Simulation summary

Formula & Space group & Case & Functional & Remark & Result \\
\hline
bare Ru(0001) slab & - & C atom (in C2H5; bonded to 2 H and C, and to 2 Ru of the surface) of reacted GaEt3 (split into C2H5Ga (on Ru) and 2 × C2H5 (on Ru)), 0.99 nm⁻² coverage & r2SCAN on r2SCAN+rVV10 geometries & other products may be lower & C Bader charge (ground state) -0.28 e; Bader atomic charge q(C) in the core-hole final state, hole charge counted -1.08 e; ΔN$_{Bader}$ of the adsorbate (core-hole state minus ground state, overestimates charge transfer) 0.77 \\
amorphous SiO2 with 4.1 OH per nm² & - & C atom (in C8H18MoN2; bonded to N and 3 C; C-N 1.44 Å, C-C 1.53 Å) of the adsorbed product of the step O-H* + O-Mo(NtBu)2(NMe2)* → (O)2Mo(NtBu)2* + HNMe2 (earlier: Mo(NtBu)2(NMe2)2 binds at O-H and loses NMe2 as HNMe2), coverage 0.69 per nm² & r2SCAN on r2SCAN+rVV10 geometries & one small patch, and a learned potential made the glass; the surface is metastable, as it has a lower form; the product may have lower forms & C Bader charge (ground state) 0.43 e; Bader atomic charge q(C) in the core-hole final state, hole charge counted -0.65 e; ΔN$_{Bader}$ of the adsorbate (core-hole state minus ground state, overestimates charge transfer) 0.14 \\
OH-terminated amorphous Al$_{2}$O$_{3}$ (7.2 OH nm⁻²) & - & C atom (bonded to 3 H and N; one of 6 alike) of intact adsorbed Al(NMe2)3, 0.90 nm⁻² coverage & r2SCAN on r2SCAN+rVV10 geometries & one small patch, and a learned potential made the glass; the surface is metastable, as it has a lower form; at best metastable, as a reacted form is lower; a bond of the surface opens & C Bader charge (ground state) 0.47 e; Bader atomic charge q(C) in the core-hole final state, hole charge counted -0.75 e; ΔN$_{Bader}$ of the adsorbate (core-hole state minus ground state, overestimates charge transfer) 0.07; max–min spread in initial-state C 1s chemical shifts among like atoms 0.35 eV \\
4H-SiC & P63mc & O on C's site, 4H polytype, charge +2, on the C site with 4 Si at 1.88 to 1.90 Å, atom: C with 4 Si at 1.84 to 1.93 Å, 3.1 Å from the defect & r2SCAN meta-GGA & - & net Bader charge on C in the ground state -2.73 e; Bader charge difference Δq of C (defective minus pristine crystal) 0.00 e \\
Mo & Im-3m & interstitial C, most stable site, C next to 6 Mo & r2SCAN meta-GGA & - & q$_{Bader}$(C) -1.49 e; V$_{Bader}$(C) 8.8 Å3 \\
H-terminated Si(100)-(2×1) (one H per dimer atom) & - & C atom (in C3H8N; bonded to 3 H and C) of the adsorbed product of the step Si-H* + Hf(NEtMe)4 → Si-NEtMe* + HfH(NEtMe)3, 0.85 nm⁻² coverage & r2SCAN on r2SCAN+rVV10 geometries & the product may have lower forms & C Bader charge (ground state) 0.00 e; Bader atomic charge q(C) in the core-hole final state, hole charge counted -1.12 e; ΔN$_{Bader}$ of the adsorbate (core-hole state minus ground state, overestimates charge transfer) 0.13 \\
OH-terminated amorphous HfO$_{2}$ (6.7 OH nm⁻²) & - & C atom (bonded to H, N and 2 C; one of 2 alike) of intact adsorbed SiH3(NiPr2), 0.84 nm⁻² coverage & r2SCAN on r2SCAN+rVV10 geometries & one small patch, and a learned potential made the glass & C Bader charge (ground state) 0.40 e; Bader atomic charge q(C) in the core-hole final state, hole charge counted -0.71 e; ΔN$_{Bader}$ of the adsorbate (core-hole state minus ground state, overestimates charge transfer) 0.10; max–min spread in initial-state C 1s chemical shifts among like atoms 0.05 eV \\
clean RuAl(110) & - & C atom (in C2H5; bonded to 3 H and C, and to Ru of the surface) of reacted ZnEt2 (split into C2H5Zn (on Ru) and C2H5 (on Ru)), 1.00 nm⁻² coverage & r2SCAN on r2SCAN+rVV10 geometries & other products may be lower & C Bader charge (ground state) -0.09 e; Bader atomic charge q(C) in the core-hole final state, hole charge counted -1.10 e; ΔN$_{Bader}$ of the adsorbate (core-hole state minus ground state, overestimates charge transfer) 0.62 \\